{"compound": "Fe3V2W(PO4)6", "space_group": "R3", "method": "r2SCAN+U", "E_form [eV per atom]": -2.30}
{"compound": "Sc3RhPt2", "space_group": "Cmmm", "method": "r²SCAN", "E_form [eV per atom]": -1.22}
{"compound": "La3Ag2Ga4", "space_group": "C2/m", "method": "r²SCAN", "E_form [eV per atom]": -0.61}
{"compound": "K3PO4", "space_group": "Pnma", "experimental value": "formation enthalpy = -1950.2 kJ/mol (298.15 K)", "method": "r²SCAN", "E_form [eV per atom]": -2.39}
{"compound": "Y6SnGe2S3", "space_group": "C2/m", "method": "r²SCAN", "E_form [eV per atom]": -1.62}
{"compound": "PuAm2O6", "space_group": "P-3m1", "method": "r2SCAN+U", "E_form [eV per atom]": -3.32}
{"compound": "AgBiS2", "space_group": "C2/c", "experimental value": "AgBiS2 (phase not stated): formation enthalpy = -118.6 kJ/mol, or -0.3073 eV/atom (298 K, EMF)", "method": "r²SCAN", "E_form [eV per atom]": -0.31}
{"compound": "MgHfTa", "space_group": "Cmme", "method": "r²SCAN", "E_form [eV per atom]": 0.08}
{"compound": "Sc3Hf3NbN8", "space_group": "R-3m", "method": "r²SCAN", "E_form [eV per atom]": -1.89}
{"compound": "MnSbS2", "space_group": "R-3m", "method": "r²SCAN", "E_form [eV per atom]": -0.54}
{"compound": "Y3IrAg", "space_group": "Fmmm", "method": "r²SCAN", "E_form [eV per atom]": -0.53}
{"compound": "Sc3Cu4Si4", "space_group": "Immm", "method": "r²SCAN", "E_form [eV per atom]": -0.58}